Simulation summary

We ran AMSET without the carriers' screening of phonons (r2SCAN's bands fitted to HSE06's, with spin-orbit coupling) on CuMg2GaSe4 in I-42m and found that its AMSET-calculated hole mobility μ_h at 600 K is 7 cm²/(V s), its p-type PF_max (AMSET, 600 K) is 8.3 μW/(cm K²), its AMSET thermopower at 600 K for 10¹⁹ cm⁻³ hole doping is 469 μV/K, its maximum p-type thermoelectric figure of merit at 600 K (assumed κ_L) is 0.39, its AMSET hole mobility along the second-best axis at 600 K is 7 cm²/(V s) and its hole POP scattering rate at 600 K (undoped crystal) is 177.0 per ps. We ran AMSET without the carriers' screening of phonons (r2SCAN's bands fitted to HSE06's, with spin-orbit coupling) on Cu2MgGeTe4 in I-42m and found that its AMSET-calculated hole mobility μ_h at 600 K is 145 cm²/(V s), its p-type PF_max (AMSET, 600 K) is 34.2 μW/(cm K²), its AMSET thermopower at 600 K for 10¹⁹ cm⁻³ hole doping is 353 μV/K, its maximum p-type thermoelectric figure of merit at 600 K (assumed κ_L) is 1.17, its AMSET hole mobility along the second-best axis at 600 K is 135 cm²/(V s) and its hole POP scattering rate at 600 K (undoped crystal) is 22.0 per ps.